First-principles data

Formula; System; Theory; Remark; Result
a-SiO2 (4.1 OH/nm²); "reaction O-[C4H12NSi]* + Zr(NMe2)4 → O-Zr(NMe2)3* + [C4H12NSi]NMe2 (Zr(NMe2)4 = tetrakis(dimethylamido)zirconium) at a full inhibitor layer of bis(dimethylamino)dimethylsilane (bound by SiMe2(NMe2)2 + H* → SiC4H12N* + C2H7N; 2.1 per nm²), 1.45 nm² cell"; r²SCAN+rVV10; "an unconfirmed saddle; one patch of a glass that a learned potential made; the slab has a lower form"; "q_B(reacting O, TS) from Bader charge analysis -1.68 e; q_B(reacting Si, TS) from Bader charge analysis 3.04 e; q_B(reacting Zr, TS) from Bader charge analysis 2.38 e; q_B(reacting N, TS) from Bader charge analysis -1.23 e"
a-HfO2 (6.7 OH/nm²); "reaction O-[C6H11]* + Hf(NMe2)4 → O-Hf(NMe2)3* + [C6H11]NMe2 (Hf(NMe2)4 = tetrakis(dimethylamido)hafnium) at a full inhibitor layer of 3-hexyne (bound by hexyne + H* → C6H11*; 2.5 per nm²), less one molecule per cell,, 1.19 nm² cell"; r²SCAN+rVV10; "an unconfirmed saddle; one patch of a glass that a learned potential made"; "q_B(reacting O, TS) from Bader charge analysis -1.20 e; q_B(reacting C, TS) from Bader charge analysis 0.38 e; q_B(reacting Hf, TS) from Bader charge analysis 2.48 e; q_B(reacting N, TS) from Bader charge analysis -1.08 e"
amorphous Al2O3 with 7.2 OH per nm²; "reaction O-H* + MoOCl4 → O-MoOCl3* + HCl at a full inhibitor layer of acetic acid (bound by AcOH + OH* → C2H3O2* + H2O; 5.4 per nm²), less one molecule per cell,, 1.11 nm² cell"; r²SCAN+rVV10; "a surface atom is drawn up, over an unknown barrier; an unconfirmed saddle; one patch of a glass that a learned potential made; the reference layer relaxed to a lower form; the slab has a lower form"; "q_B(reacting O, TS) from Bader charge analysis -1.16 e; q_B(reacting H, TS) from Bader charge analysis 0.51 e; q_B(reacting Mo, TS) from Bader charge analysis 2.52 e; q_B(reacting Cl, TS) from Bader charge analysis -0.60 e"
hydroxylated monoclinic ZrO2(-111) with 4.5 bridging OH nm⁻²; "reaction O-H* + HfCl4 → O-HfCl3* + HCl at a full inhibitor layer of trimethoxy(propyl)silane (bound by Si(nPr)(OMe)3 + H* → SiC5H13O2* + CH4O; 2.3 per nm²), 1.33 nm² cell"; r²SCAN+rVV10; other bonds change too; "q_B(reacting O, TS) from Bader charge analysis -1.34 e; q_B(reacting H, TS) from Bader charge analysis 0.42 e; q_B(reacting Hf, TS) from Bader charge analysis 2.57 e; q_B(reacting Cl, TS) from Bader charge analysis -0.43 e"